DFT results

crystal	space group	system	method	ΔEf(q = +2) with the Fermi energy at the VBM [eV]	ΔEf(q = +1) with the Fermi energy at the VBM [eV]
Al2(CN2)3	R-3c	cobalt dopant on an aluminum site, host decomposition products as atomic reservoirs	r2SCAN with HSE06 band edges	0.10	0.00